[DD-RSH-CAM] Ge, Sr_Ge defect: distance from the Sr atom to its nearest neighbour, Ge (charge 0) = 2.81 Å, displacement of the Sr atom from the lattice site (charge 0) = 1.38 Å, distance from the Sr atom to its nearest neighbour, Ge (charge -1) = 2.82 Å, displacement of the Sr atom from the lattice site (charge -1) = 1.35 Å, distance from the Sr atom to its nearest neighbour, Ge (charge -2) = 2.86 Å, displacement of the Sr atom from the lattice site (charge -2) = 1.29 Å